Q: What does r2SCAN, for the best-conducting or the mean polarisation give for intermetallic CaMgGa (Pnma, No. 62)?
A: The lowest plasmon energy for the most conductive or the average polarisation is 11.86 eV.

Task: estimate the r2SCAN+rVV10, for the best-conducting or the mean polarisation result for rock-salt HgTe (Fm-3m).
Answer: lowest plasmon energy for the most conductive or the average polarisation 1.37 eV

Q: What does r2SCAN, for the best-conducting or the mean polarisation give for intermetallic CaIn7Ga (Fmm2, No. 42)?
A: The lowest plasmon energy for the most conductive or the average polarisation is 11.55 eV.

Q: What does r2SCAN, for the best-conducting or the mean polarisation give for intermetallic Nb3Pd (Pm-3n, No. 223) (remark: above a zero of ε1 at 0.31 eV that is too damped to count)?
A: The lowest plasmon energy for the most conductive or the average polarisation is 9.98 eV.

Q: What does r2SCAN, for the best-conducting or the mean polarisation give for intermetallic InBi (P4/nmm, No. 129) (remark: above a zero of ε1 at 0.67 eV that is too damped to count)?
A: The lowest plasmon energy for the most conductive or the average polarisation is 11.53 eV.

Q: What does PBEsol, for the best-conducting or the mean polarisation give for platinum aluminum silicide (PtAlSi) (F-43m, No. 216) (wavelength: 633, thickness: 10)?
A: The lowest plasmon energy for the most conductive or the average polarisation is 18.78 eV.

Task: estimate the r2SCAN, for the best-conducting or the mean polarisation result for nickel aluminum silicide (Ni3Al2Si4) (P-3m1, No. 164) (remark: above a zero of ε1 at 1.74 eV that is too damped to count).
Answer: lowest plasmon energy for the most conductive or the average polarisation 19.45 eV

Q: What does r2SCAN, for the best-conducting or the mean polarisation give for Li4Au2InSn (R3m)?
A: The lowest plasmon energy for the most conductive or the average polarisation is 2.69 eV.

Q: What does r2SCAN, for the best-conducting or the mean polarisation give for intermetallic AuGa4 (Ccce, No. 68)?
A: The lowest plasmon energy for the most conductive or the average polarisation is 13.40 eV.

Task: estimate the r2SCAN, for the best-conducting or the mean polarisation result for intermetallic PdIn2Sn2 (P4bm, No. 100).
Answer: lowest plasmon energy for the most conductive or the average polarisation 12.64 eV

Task: estimate the r2SCAN, for the best-conducting or the mean polarisation result for lithium copper arsenide (Li15Cu8As6) (R-3m, No. 166) (wavelength: 633, thickness: 10) (remark: above a zero of ε1 at 0.76 eV that is too damped to count).
Answer: lowest plasmon energy for the most conductive or the average polarisation 14.38 eV

Task: estimate the PBEsol, for the best-conducting or the mean polarisation result for Sc2Sn7 (I-4m2) (wavelength: 633, thickness: 10).
Answer: lowest plasmon energy for the most conductive or the average polarisation 14.65 eV